DFT results

Within DFT-r2SCAN, Cu2Pt3Sr in No. 191 is found to have an imaginary part of the interband dielectric function at 3 eV of 12 and an imaginary part of the interband dielectric function at 5 eV of 4.7.

OsK2I2Cl4 in No. 12 was studied in r²SCAN+rVV10 shifted to the HSE06 gap, where its long-wavelength limit of the optical refractive index n_∞ equals 2.16, its clamped-ion dielectric permittivity ε(∞) equals 4.67, its RI at 589 nm equals 2.01, its long-wavelength refractive-index anisotropy equals 0.362, its Δn at 589 nm equals 0.317 and its direct absorption edge (α = 1 μm⁻¹) equals 1.53 eV.

PaIn2Br6 in No. 14 was studied in r²SCAN+rVV10, where its nearest-neighbour bond length d(Pa–Br) equals 2.80 Å and its nearest-neighbour bond length d(In–Br) equals 3.27 Å.

V2LiO5 in No. 31 was studied in r²SCAN+U, where its vanadium 3d occupation number per atom equals 2.9, its DOS-weighted average of E − E_VBM over occupied V 3d states equals -4.34 eV, its oxygen 2p occupation number per atom equals 4.8 and its DOS-weighted average of E − E_VBM over occupied O 2p states equals -4.02 eV.